DFT results

At the r2SCAN+D3(BJ) level, AgKGeS3 [No. 4] shows a m_e* of 0.45 m₀.
According to DFT-PBEsol, CuBeN [P21/c] has a heat of formation of -0.38 eV/atom.
At the DFT-PBEsol level, AlSc2YN4 [No. 139] (remark: doubtful: the gap is so narrow that the bands may be inverted) shows a direction-averaged hole mass m_h (harmonic mean) of 0.373 m₀.
At the DFT-PBEsol level, Rh shows a DOS near E_F (about ±0.2 eV) of 1.265 states/eV per atom, an average electron speed at the Fermi level of 6.217 10⁵ m/s, a VRH shear modulus G of 175.1 GPa, a polycrystalline Young's modulus (Hill) of 438.8 GPa, an elastic stiffness constant C11 of 472.1 GPa and an elastic stiffness constant C44 of 211.7 GPa. In experiments on it, the shear modulus is 147 GPa (fcc), the Young's modulus is 370 GPa, the C11 is 413 GPa (fcc, 300 K) and the C44 is 184 GPa (fcc, 300 K).
According to optB88-vdW, Mg5Zn2O7 [R-3m] (-2.25% uniaxial strain along [11-20]) has a m_e* of 0.34 m₀.
At the MACE-MPA-0 (machine-learned potential) level, Li4Cl3Br [No. 12] (-1.5% equibiaxial strain in (001)) shows a V/N of 17.9 Å³ per atom.
According to DFT-PBE, NbTaN2 [No. 187] (+3% (11-20) biaxial strain, out-of-plane dimension fixed) has an avg. NN distance r_NN of 2.250 angstrom, a shortest N–neighbor distance in the first coordination shell of 2.246 angstrom and a d_max from N to its first coordination shell of 2.290 angstrom.
At the DFT-PBEsol level, Mg5S3Se2 [No. 8] shows a ⟨d⟩ from the Mg site to its 4 NNs of 2.497 angstrom.